an α-In2Se3-type monolayer of AlGaSeTe2 (Te-Al-Se-Ga-Te from the bottom), relaxed from a polar start, fourfold metal below and sixfold above by r2SCAN+rVV10 (remark: not checked against measurements; the polar form is unstable; another form is lower than the polar one) => calculated band gap 0.8 eV